crystal  space group  system  functional  remark  γ_surf [J m⁻²]
(110)-oriented orthorhombic FeZr3N surface  #63  12.5 Å slab  PET-OMat-S (machine-learned potential)  -  1.71
(100)-oriented orthorhombic Rh5Ti surface  #65  5.7 Å slab  PET-OMAD-S (machine-learned potential)  -  2.57
(010)-oriented orthorhombic Ga6CuPd5 surface  #65  6.5 Å slab  DFT-PBEsol  -  0.99
(110)-oriented tetragonal In3PdSc4 surface  #123  7.0 Å slab  DFT (r2SCAN)  -  1.12
(100)-oriented tetragonal Cu2RhTi surface  #139  7.1 Å slab  rVV10  doubtful: it includes the strain energy of another functional's geometry  2.20
(101)-oriented tetragonal Cu4PdPt5 surface  #123  10.8 Å slab  DFT (r2SCAN)  -  1.96
(010)-oriented monoclinic InHg2AgS4 surface  #8  10.3 Å slab  HSEsol  doubtful: it includes the strain energy of another functional's geometry  0.31
(110)-oriented tetragonal CuPt5Mg4 surface  #123  8.3 Å slab  hybrid DFT (HSE06)  doubtful: it includes the strain energy of another functional's geometry  1.57